| Formula | Space group | Theory | ΔEf [eV atom⁻¹] |
|---|---|---|---|
| LaYO3 | R32 | DFT-r2SCAN | -3.7 |